First-principles data

When B2Al3As4Sb (#8) is calculated with PBE0 (remark: doubtful: the step to a band edge, which was taken from another method's bands, may not hold here), the calculated Eg is 0.48 eV.
When AgGa (#166) is calculated with GGA-PBEsol, the enthalpy of formation is -0.03 eV/atom.